Within optB88-vdW, Ni$_4$Pt$_3$Fe$_5$ (space group Pm) (+2.4% equibiaxial strain in (001)) is found to have a net magnetic moment μ of 1.46 μ_B/atom.
ZnCd$_2$Cl$_6$ (space group C2/m) (biaxially strained by +1.6% in the (010) plane, cell otherwise fixed) was studied in PBE+D3(BJ), where its average distance from each atom to its closest neighbor equals 2.562 Å, its shortest Cd–neighbor distance in the first coordination shell equals 2.641 Å and its distance from Cd to its farthest first-shell neighbor equals 2.692 Å.